Calculated properties

Ag4Ba3La [P4/mmm], neutral barium-on-lanthanum antisite defect (BaLa), 32-atom supercell by PBEsol => N(E) within ~0.4 eV of EF 0.826 states/eV per atom